Calculated properties

PBEsol run on NiCuAl in I4mm, #107, biaxially strained by +2% in the (100) plane finished: unit-cell parameter c = 8.440 Å, density ρ = 7.034 g/cm3, ⟨d_NN⟩ = 2.454 Å, shortest Cu–X distance (X in the first shell) = 2.500 Å, longest Cu–neighbour distance in the first coordination sphere = 2.967 Å
PBEsol run on Ga5As4Sb in R3m, #160, -2.4% [0001] uniaxial strain finished: unit-cell parameter c = 48.68 Å, density ρ = 5.438 g/cm3, ⟨d_NN⟩ = 2.441 Å, shortest Sb–X distance (X in the first shell) = 2.554 Å, longest Sb–neighbour distance in the first coordination sphere = 2.607 Å, mean lateral strain ε_lat = 0.522 %